Calculated properties

1. TiF4 (P1, #1), (2 1 1) face: r²SCAN+U+rVV10 surface formation energy 0.2 J m⁻²